According to r2SCAN+rVV10, polar orthorhombic (Pca21) ZrO2 with Sr on 6.25% of the cation sites and W on 6.25% of the cation sites (fully relaxed, single Zr28Sr2W2O64 SQS) has a mass density of 6.218 g cm⁻³ and an effective polar optical phonon frequency of 282 cm⁻¹.

At the DFT (PBEsol) level, random substitution of aluminum by silicon in AlRh in Pm-3m (6% of Al sites, equivalent to 2.8 per 100 total lattice sites) shows a ρ of 8.23 g cm⁻³ and a volume dilatation referred to a perfect lattice of as many sites (uncertain by no less than 0.5 percentage points) of 0.0 %.

According to DFT (PBEsol), random substitution of copper by cobalt in Al2Cu in I4/mcm (9% of Cu sites, equivalent to 2.9 per 100 total lattice sites) has a ρ of 4.51 g cm⁻³ and a volume dilatation referred to a perfect lattice of as many sites (uncertain by no less than 0.5 percentage points) of -0.8 %.

At the rev-vdW-DF2 level, solid Dy(thd)3(bipy) (molecular crystal, space group P-1, 2 formula units per primitive cell) shows a ρ of 1.360 g cm⁻³ and a lowest optical phonon frequency at Γ of 27 cm⁻¹.